- monoclinic hafnium(IV) oxide (P2<sub>1</sub>/c), Ti on the Hf site neighboring S on the O site, charge -1, spin 1/2, on the O site with 3 Hf at a mean 2.08 Å, about C1 symmetry, nucleus: Hf with 6 O at 2.04 to 2.29 Å and 1 S at 2.49 Å, 3.95 Å from the atom with the most spin: hybrid DFT (HSE06) (remark: hardly checked against measurements for such a metal; the isotropic part lacks core polarization) hafnium-177 hyperfine interaction tensor eigenvalue closest to zero 7.71 MHz, ¹⁷⁷Hf HFC principal value A<sub>ii</sub> (second largest in magnitude) 7.84 MHz, principal component of A(¹⁷⁷Hf) with the largest absolute value 9.63 MHz
- gas-phase dissociative ionization e⁻ + Co(vtms)(CO)2(NO) → Co(vtms)(CO)2 + NO⁺ + 2 e⁻, vtms: vinyltrimethylsilane: PBE0-D3(BJ)//ωB97X-D3(BJ) (remark: not checked against measurements) thermochemical threshold E<sub>th</sub>(0 K) 10.89 eV
- Ti<sub>2</sub>AlN (P6<sub>3</sub>/mmc), Os diffusing by the vacancy mechanism, on Al's site, paired with a vacancy of Al: PBEsol on r2SCAN geometries (remark: the same calculation in r2SCAN missed its lab check; diffusion in real samples may be far faster) activation energy of diffusion with equilibrium vacancies, referenced to bulk Al 4.17 eV
- wurtzite ZnS with 4.17% Cd on the cation sublattice, stress-free, one quasi-random Zn46Cd2S48 cell: r2SCAN+rVV10 average Born effective charge of Zn perpendicular to the c axis 1.93 e, mean Z*<sub>∥</sub>(Zn), parallel to c 2.02 e, average Born effective charge of Cd perpendicular to the c axis 2.02 e, mean Z*<sub>∥</sub>(Cd), parallel to c 2.13 e, average Born effective charge of S perpendicular to the c axis -1.93 e, mean Z*<sub>∥</sub>(S), parallel to c -2.03 e
- bare Al(111), ordered monolayer of the phosphonic acid C10H6F17O3P (R-PO(OH)2 → RPO3H* + ½ H2, R = 1H,1H,2H,2H-perfluorodecyl), 3.63 molecules per nm², 1 per cell: BEEF-vdW on rev-vdW-DF2 geometries (remark: not checked against measurements) bare-substrate work function 4.29 eV
- gaseous Ti(OMe)4(NHMe2), name: (dimethylamine)tetramethoxotitanium: G0W0@ωB97X-D3(BJ)//ωB97X-D3(BJ) (remark: not checked against measurements) binding energy of occupied level 7, counted from the highest, with levels of like energy grouped 13.4 eV, binding energy of occupied level 8, counted from the highest, with levels of like energy grouped 14.1 eV, binding energy of occupied level 9, counted from the highest, with levels of like energy grouped 14.2 eV, binding energy of occupied level 10, counted from the highest, with levels of like energy grouped 14.3 eV, binding energy of occupied level 11, counted from the highest, with levels of like energy grouped 14.4 eV, binding energy of occupied level 12, counted from the highest, with levels of like energy grouped 14.5 eV
- MoCo<sub>2</sub>B<sub>4</sub> (Immm), (011) top surface, current along [100], single crystal with fully diffuse surfaces: r2SCAN + a Boltzmann size-effect model (remark: not checked against measurements; its bulk resistivity comes from a calculation that missed its lab check) thin-film resistivity at 295 K and 5 nm thickness 25.3 micro-ohm cm, thin-film resistivity at 295 K and 10 nm thickness 18.1 micro-ohm cm, thin-film resistivity at 295 K and 20 nm thickness 14.2 micro-ohm cm
- amorphous InGaZnO_x (In/Ga/Zn molar ratio 4/1/1), O atom (bonded to 3 In at 2.04 to 2.22 Å), defect-free, quenched sample 7: HSE06 on r2SCAN geometries (remark: such values missed their lab check; a learned potential made the glass) C_Q(¹⁷O) 5.40 MHz